First-principles data

Be<sub>3</sub>Bi<sub>2</sub>Cl<sub>12</sub> (Amm2), (011) surface plane by r²SCAN+rVV10 -> surface energy 0.22 J/m²
Sn<sub>2</sub>Ge (C2/m), (011) surface plane by r2SCAN meta-GGA -> surface energy 0.78 J/m²
GaMnLi<sub>2</sub>N<sub>4</sub> (I-4), (112) surface plane, no spin by r2SCAN meta-GGA -> surface energy 1.08 J/m²
Mn3BSb (Pm-3m), (100) surface by r2SCAN meta-GGA -> surface energy 1.12 J/m²